{"compound": "Sr4RuFeO8", "space_group": "Cmmm, no. 65", "system": "neutral Sr self-interstitial (Sr_i), 28-atom cell, μi = μi(pure element)", "method": "OFR2", "remark": "doubtful: it includes the strain energy of another functional's geometry", "formation energy E_f [eV]": 1.11}
{"compound": "Ti5CuSb2", "space_group": "C2/c", "system": "neutral Ti vacancy (15-fold site), 32-atom cell, from the pure elements", "method": "DFT-LDA", "remark": "doubtful: it includes the strain energy of another functional's geometry", "formation energy E_f [eV]": 2.24}
{"compound": "InGa3P2As2", "space_group": "P-4m2, no. 115", "system": "neutral H interstitial (H_i), 32-atom cell, μi = μi(pure element)", "method": "PET-OMAD-S (machine-learned potential)", "formation energy E_f [eV]": 0.81}
{"compound": "Ti4GeC2P", "space_group": "P-6m2", "system": "neutral Ti vacancy (site 1 of 2), 32-atom cell, from the pure elements", "method": "BEEF-vdW", "remark": "doubtful: it includes the strain energy of another functional's geometry", "formation energy E_f [eV]": 5.40}
{"compound": "Au2Cu3InSn6", "space_group": "Cm, no. 8", "system": "neutral Sn vacancy (V_Sn) (next to 4 Cu), 36-atom cell, μi = μi(pure element)", "method": "r2SCAN meta-GGA", "remark": "doubtful", "formation energy E_f [eV]": 0.27}
{"compound": "Ca3Mg7In4", "space_group": "P-1, no. 2", "system": "neutral Ca-on-Mg antisite defect (Ca_Mg) (next to 2 Ca, 3 In and 5 Mg), 28-atom cell, μi = μi(pure element)", "method": "vdW-DF", "remark": "doubtful: it includes the strain energy of another functional's geometry", "formation energy E_f [eV]": 0.30}
{"compound": "LiSrP", "space_group": "P4/nmm", "system": "neutral Sr vacancy, 24-atom cell, from the pure elements", "method": "DFT (PBEsol)", "remark": "doubtful: it includes the strain energy of another functional's geometry", "formation energy E_f [eV]": 3.79}
{"compound": "HfNiP", "space_group": "Pnma, no. 62", "system": "neutral P vacancy (V_P), 24-atom cell, μi = μi(pure element)", "method": "PET-OMat-S (machine-learned potential)", "formation energy E_f [eV]": 3.31}